Simulation summary

a learned potential, harmonic, on a structure that the potential relaxed and DFT didn't gives Y2C in R-3m (element: C) a lowest optical phonon at Γ (negative if imaginary) by a learned potential of 137 cm⁻¹, a highest phonon at Γ without the LO shift by a learned potential of 409 cm⁻¹, a lowest phonon among the waves that double the cell (negative if imaginary) by a learned potential of 34 cm⁻¹, a most imaginary phonon (negative, or 0 if there is none) by a learned potential of 0 cm⁻¹, a top of the phonon spectrum by a learned potential of 518 cm⁻¹ and a mean phonon frequency by a learned potential of 233 cm⁻¹. DFT (r2SCAN) predicts that SmZnPO in R-3m (remark: 4f moments left out) has a net moment of 0.00 μB per atom. anisotropic Eliashberg theory in r2SCAN predicts that Sr2CaRh in Pnma (spin-orbit: if heavy) has a superconducting temperature by anisotropic Eliashberg theory in r2SCAN, with any correction for spin-orbit coupling of 0.0 K. perturbation theory (r2SCAN) gives ZrSnO4 in P2/c (temperature: 900, bands: hse06, carriers: electrons, doping: 19) an electronic permittivity, as AMSET was given it of 4.4. r2SCAN+rVV10 gives CePa2O7 in R-3m a computed band gap of 1.68 eV. r2SCAN+rVV10 gives the (001) surface of Na13Cd2 in P-1 a surface energy of 0.30 J/m². HSEsol gives SnMoO4 in I4_1md a computed band gap of 0.42 eV. DFT (r2SCAN) predicts that the (1 1 1) Pt7Cu surface in Fm-3m has a surface energy of 1.72 J/m².